Task: estimate the r²SCAN result for InAl3P2As2 in Pmm2 (-1.6% uniaxial strain along [100]).
Answer: longest As bond length in the first coordination shell 2.588 angstrom and mean ε$_{trans}$ 0.401 %